{"formula": "hexagonal MoWTe4", "sg": "P-6m2, no. 187", "xc": "a calculation of effective masses (r²SCAN on HSE06+D3's structure, without spin-orbit coupling)", "m_h* along the lightest direction [m0]": 0.54, "maximum eigenvalue of the hole effective-mass tensor [m0]": 4.23, "energy separation between the highest and second-highest valence bands at the VBM k-point [eV]": 0.22, "closest approach in energy of the next band to the lowest conduction band in the vicinity of the CBM [eV]": 0.51, "minimum VB1–VB2 splitting over states near the VBM [eV]": 0.14}
{"formula": "tetragonal ZnS", "sg": "P42/mnm, no. 136", "xc": "a calculation of effective masses (r²SCAN on HSE06's structure, without spin-orbit coupling)", "m_h* along the lightest direction [m0]": 1.30, "maximum eigenvalue of the hole effective-mass tensor [m0]": 1.37, "energy separation between the highest and second-highest valence bands at the VBM k-point [eV]": 0.00, "lab value": "ZnS (phase not stated): hole mass = 0.58 m_e"}
{"formula": "Th3N4", "sg": "R-3m", "xc": "a calculation of effective masses (r²SCAN on HSE06's structure, without spin-orbit coupling)", "m_h* along the lightest direction [m0]": 0.72, "maximum eigenvalue of the hole effective-mass tensor [m0]": 28.72, "energy separation between the highest and second-highest valence bands at the VBM k-point [eV]": 0.78, "closest approach in energy of the next band to the lowest conduction band in the vicinity of the CBM [eV]": 1.01, "minimum VB1–VB2 splitting over states near the VBM [eV]": 0.53}
{"formula": "orthorhombic ThMgS3", "sg": "Cmcm, no. 63", "xc": "a calculation of effective masses (r²SCAN on HSE06's structure, without spin-orbit coupling)", "m_h* along the lightest direction [m0]": 0.25, "maximum eigenvalue of the hole effective-mass tensor [m0]": 1.33, "energy separation between the highest and second-highest valence bands at the VBM k-point [eV]": 0.64, "closest approach in energy of the next band to the lowest conduction band in the vicinity of the CBM [eV]": 0.46, "minimum VB1–VB2 splitting over states near the VBM [eV]": 0.56}